When RuNi2AlC in P4/mmm is calculated with GGA-PBEsol, the ΔH_f is -0.23 eV per atom. We ran MACE-MPA-0 (machine-learned potential) on Nb3Mo2Cu in Cmmm and found that its ΔH_f is 0.00 eV per atom. We ran HSE on Au3InSbBi in P21/m (remark: doubtful: it includes the strain energy of another functional's geometry) and found that its ΔH_f is -0.05 eV per atom. When C17Fe5NiO16 in P-1 is calculated with BEEF-vdW (remark: doubtful: it includes the strain energy of another functional's geometry), the ΔH_f is -0.70 eV per atom. We ran DFT-LDA on Sn2SBr2 in R-3m (remark: doubtful: it includes the strain energy of another functional's geometry) and found that its ΔH_f is -0.79 eV per atom. When C5N4 in R3c is calculated with BEEF-vdW, the ΔH_f is 0.59 eV per atom. We ran rev-vdW-DF2 on SnH2F2 in C2/c and found that its ΔH_f is -1.18 eV per atom. When AuCu8 in I4/mmm is calculated with DFT-LDA (remark: doubtful: it includes the strain energy of another functional's geometry), the ΔH_f is 0.00 eV per atom. We ran r²SCAN on Sn4CSi3 in Amm2 and found that its ΔH_f is 0.40 eV per atom. We ran WC on Sn4Ge2S3Te3 in P2/m (remark: doubtful: it includes the strain energy of another functional's geometry) and found that its ΔH_f is -0.21 eV per atom. When LiZrNiIn in P4222 is calculated with HSE (remark: doubtful: it includes the strain energy of another functional's geometry), the ΔH_f is -0.20 eV per atom. When MnPSiO in Pmc21 is calculated with GGA-PBEsol, the ΔH_f is -0.83 eV per atom.